## freestanding (110)-oriented rutile GeO2 (P42/mnm) film 4 cation layers thick, 2×1 supercell, 5 H2O adsorbed on each surface per 36 Å² cell
r²SCAN+rVV10 results
remark: not checked against measurements; some molecules are loosely bound and turn easily; sensitive to the arrangement of H; the k-mesh can miss a band edge
electron affinity (from the bulk band edge, mean of both faces): 3.08 eV

## Hf(N(CH3)2) adsorbate on HfN(100) with mixed Hf/N termination
r²SCAN+rVV10//rev-vdW-DF2 results
remark: the same calculation in rev-vdW-DF2 missed its lab check; the program warned about an electronic state
formation energy (against Hf(s), CH4(g), NH3(g) and H2(g)): 2.00 eV

## wurtzite GaN with Sc on 8.33% of the cation sites, (0001) film at +1% biaxial strain, one quasi-random Ga44Sc4N48 cell
r²SCAN+rVV10 results
mean Bader charge of Ga: 1.66 e
mean Bader charge of Sc: 1.91 e
mean Bader charge of N: -1.68 e

## β-Si3N4 (space group P63/m, hexagonal), Mn_Si, total spin moment of 4 μB in the -1 charge state and 5 μB in the -2 charge state
HSE06 results
mass-weighted displacement ΔQ between the charge states (-1/-2): 1.03 amu^½ Å
largest displacement of an atom between the charge states (-1/-2): 0.11 Å

## dissociation of OsO2Cl⁻ into OsO2 and Cl⁻ in the gas phase
ωB97M-V//ωB97X-D3(BJ) results
remark: not checked against measurements
dissociation energy at 0 K: 3.38 eV

## reaction chd* → cyclo[CH2CHCHCHCHCH]* + H* on Si-terminated C49-TiSi2(021) (axes a < c < b), chd: 1,3-cyclohexadiene
harmonic transition-state theory on r²SCAN+rVV10//rev-vdW-DF2 results
remark: the same calculation in rev-vdW-DF2 missed its lab check on barriers
log10 of the forward rate constant in s⁻¹ (200 °C): 3.3
log10 of the forward rate constant in s⁻¹ (300 °C): 5.1
log10 of the forward rate constant in s⁻¹ (400 °C): 6.3
log10 of the reaction probability per collision from the gas (300 °C): -0.1

## Pca2_1 ZrO2 (001) slab in vacuum (6 cation layers), c as the polar axis, biaxial strain of -1.5%, OH⁻/H⁺ adsorbed on the positive/negative polar surfaces, 1 each per 26 Å²
HSE06 on r²SCAN+rVV10 geometries results
remark: not checked against measurements; sensitive to the arrangement of H
vacuum level at the polarization's positive face minus that at its negative face: -0.42 eV

## NbCl4⁺ + SiH3 + 2e⁻ channel in electron ionization of gas-phase Nb(SiH3)Cl4
r²SCAN-D4//ωB97X-D3(BJ) results
remark: not checked against measurements
thermochemical threshold energy at 0 K: 8.96 eV

## amorphous indium gallium zinc oxide with an atomic ratio of In:Ga:Zn = 1:1:2, In atom (neighbours O at 2.08, 2.14, 2.23, 2.26, 2.27 and 2.36 Å; nearest metal Zn at 2.99 Å; 5.22 Å from the defect) at an O vacancy holding one H (charge 0; as H on metal; the missing O was bonded to 1 Ga and 2 Zn; nearest metals Ga at 1.8 Å, Zn at 2.1 Å, Zn at 2.7 Å, Zn at 2.8 Å and Zn at 3.7 Å)
r2SCAN results
remark: not checked against measurements; a learned potential made the glass; it may ionize in a larger cell; this method's Ga and In couplings were 30 to 70% too small in two measured radicals; the isotropic part lacks core polarization; this form is never the stable one in HSE06
isotropic ¹¹⁵In hyperfine coupling: 135 MHz
principal ¹¹⁵In hyperfine value (smallest in size): 133 MHz
principal ¹¹⁵In hyperfine value (middle in size): 133 MHz
principal ¹¹⁵In hyperfine value (largest in size): 138 MHz

## wurtzite AlN (space group P63mc), N on Al's site, net spin 0 μB at charge +2 and 1 μB at charge +1
HSE06 results
remark: a lower electronic state was found; such energies were too low in their lab check
vertical emission energy if radiative (electron capture at charge +2): 1.73 eV
vertical photoionization energy (electron release from charge +1): 5.37 eV
vertical emission energy if radiative (hole capture at charge +1): 0.22 eV
vertical photoionization energy (hole release from charge +2): 3.86 eV

## Si-terminated Mo5Si3(110) with an adlayer of SiH3, periodic surface cell of 1.01 square nanometres
rev-vdW-DF2 results
work function (8.0 per nm²): 4.60 eV
mean Bader charge per adsorbate (8.0 per nm²): -0.08 e
work function (9.0 per nm²): 4.49 eV
mean Bader charge per adsorbate (9.0 per nm²): -0.12 e

## 0.25 ML O(hcp)/Ru(0001)-(2×2), C atom (bonded to 3 H and C; one of 2 alike) of intact adsorbed 3-hexyne, surface coverage 0.99 nm⁻²
r²SCAN+rVV10 results
shortest bond length C-H: 1.09 Å
longest bond length C-H: 1.12 Å
bond length C-C: 1.52 Å
height above the adsorbate-free surface's top heavy atom: 1.6 Å

## polar orthorhombic ZrO2 (S.G. 29, Pca21), 1.56% O site vacancies, uncompensated, Zr32O63 supercell, +2% biaxial strain in the (001) film plane, monodomain, long axis in direction 1 and fluorite-referenced polarization in direction 3
r²SCAN+rVV10 results
remark: not checked against measurements
piezoelectric constant e33: -2.46 C/m²
piezoelectric constant e31: -2.82 C/m²
piezoelectric constant e32: -2.17 C/m²
piezoelectric constant e15: -0.51 C/m²
piezoelectric constant e24: 0.57 C/m²

## amorphous TiO2 surface with an OH density of 4.1 nm⁻², reaction [C6H6N]* + MoO2Cl2 → Cl* + [C6H6N]MoO2Cl at a full inhibitor layer of aniline (bound by aniline + OH* → C6H6N* + H2O; 2.7 per nm²), 1.46 nm² periodic slab model
r²SCAN+rVV10 results
remark: not checked against measurements; one patch of a glass that a learned potential made
reaction energy (from the separated reactants to the adsorbed products): -1.18 eV
reaction energy (from the separated reactants to the separated products): -0.08 eV

## one Ti atom on free-standing pristine graphene, at 2% biaxial tension
rev-vdW-DF2 on r²SCAN+rVV10 geometries results
remark: the same calculation in r2SCAN+rVV10 missed its lab check
binding energy (at its deepest site, against the free atom, positive if bound): 1.98 eV
energy relative to the free atom (at the transition state for passing through): 4.16 eV

## clean (0001) face of Al2O3 in the alpha phase, surface O atom (bonded to 3 Al, and to Mo of the adsorbate; 0.1 Å below the adsorbate-free surface's top heavy atom) beside the adsorbed product of the step MoF6 → MoF5* + F*, surface coverage 0.73 nm⁻²
r²SCAN+rVV10 results
remark: the product may have lower forms
shortest bond length O-Al: 1.81 Å
longest bond length O-Al: 2.01 Å
bond length O-Mo (to the adsorbate): 2.29 Å

## perovskite phase of LaScO3, single-domain P21/m film, (001) orientation, biaxial strain of +1%, a ≤ b in pseudocubic notation, fixed cell at 0 K
LDA results
remark: not checked against measurements
permittivity between fields of ±1 MV/cm (normal to the film): 28.7
polarization induced by 1 MV/cm (normal to the film): 2.45 μC/cm²
energy density stored at 1 MV/cm (normal to the film): 1.23 J/cm³

## hydroxylated HfO2 (monoclinic) (-111), 2.3 terminal + 2.3 bridging OH/nm^2, reaction O-Hf(C5H5)(NMe2)2* + O3 → O-Hf(NMe2)2(C5H5O3)* (oxidant's insertion; following O-H* + HfCp(NMe2)3 → O-Hf(C5H5)(NMe2)2* + HNMe2; the grafted Hf is bonded to two O of the surface), 1.31 nm² simulation cell
transition-state theory on r²SCAN+rVV10 results
remark: not checked against measurements; a barrierless path may exist; one determinant describes ozone poorly
log10 of the rate constant of crossing the barrier in s⁻¹ (from the adsorbed state, 300 °C): 9.2
log10 of the rate constant of crossing the barrier in s⁻¹ (from the adsorbed state, 400 °C): 9.6

## antipolar o-Hf0.5Zr0.5O2 (Pbca) with 3.12% Pb cation substitution compensated by 1.56% vacancies on the O sublattice, cell and ions relaxed to zero stress, single Zr16Hf15PbO63 SQS cell
r²SCAN+rVV10 results
remark: not checked against measurements
energy relative to the polar Pca21 phase: -12.6 meV per formula unit

## reaction Rh(CH2CHCH2)(CO)2(g) + 17/2 O3(g) → Rh(s) + 5 CO2(g) + 2 H2(g) + 17/2 O2(g) + 1/2 H2O(g)
r²SCAN+rVV10//rev-vdW-DF2 results
remark: this method missed its lab check, putting depositions too far uphill
electronic reaction energy: -33.45 eV
reaction free energy with each gas at 1 bar (200 °C): -37.54 eV
reaction free energy with each gas at 1 bar (300 °C): -38.36 eV
reaction free energy with each gas at 1 bar (400 °C): -39.17 eV

## reaction Mo((CH3)3CN)2(N(CH3)2)2(NH)* → Mo((CH3)3CN)2(N(CH3)2)2* + NH* on Mo/N-terminated β-Mo2N(001)
harmonic transition-state theory on RPBE//rev-vdW-DF2 results
log10 of the forward rate constant in s⁻¹ (200 °C): 8.4
log10 of the forward rate constant in s⁻¹ (300 °C): 9.3
log10 of the forward rate constant in s⁻¹ (400 °C): 9.9
log10 of the backward rate constant in s⁻¹ (300 °C, per site at unit coverages): 2.8

## wurtzite Al0.83Sc0.17N with Ga on 50% of the cation sites, stress-free, one quasi-random Ga24Al16Sc8N48 cell, single domain
r2SCAN results
remark: not checked against measurements
piezoelectric constant e33: 1.35 C/m²
piezoelectric constant e31: -0.54 C/m²
piezoelectric constant e15: -0.28 C/m²
piezoelectric constant e31,f of a clamped film: -1.04 C/m²

## amorphous indium gallium zinc oxide with an atomic ratio of In:Ga:Zn = 4:1:1, O atom (bonded to 3 In; 3.47 Å from the defect) at interstitial H (charge +1; as a hydroxyl; nearest metals In at 2.4 Å, In at 2.8 Å, In at 2.8 Å, In at 2.9 Å and Ga at 3.0 Å)
r2SCAN results
remark: such values missed their lab check; a learned potential made the glass
quadrupole coupling C_Q of ¹⁷O: 3.59 MHz
field-gradient asymmetry η: 0.89

## amorphous indium gallium zinc oxide with an atomic ratio of In:Ga:Zn = 1:2:1, Zn atom (bonded to 5 O at 1.92 to 2.32 Å), defect-free, melt-quenched sample 2
r²SCAN with semicore states results
remark: such values missed their lab check; a learned potential made the glass
quadrupole coupling C_Q of ⁶⁷Zn: 30.2 MHz